DFT results

crystal; space group; theory; remark; excess enthalpy over a mechanical mixture of Pca21 ZnAlNO and Pca21 ZnInNO [meV atom⁻¹]
InAl₃Zn₄N₄O₄; P1; hybrid DFT (HSE06); doubtful: it includes the strain energy of another functional's geometry; 15.51